DFT results

compound	theory	remark	r(Al···N) of the scissile bond in the transition structure [Å]	net Bader charge of the adsorbate at the transition state [e]	ZPE correction to the forward barrier [eV]
the reaction Al(N(CH3)2)I2* → AlI2* + N(CH3)2* on Al/Cu-terminated η2-CuAl(001) (axes b < c < a)	rev-vdW-DF2	the saddle has no imaginary mode on a rigid slab	3.80	-0.86	-0.08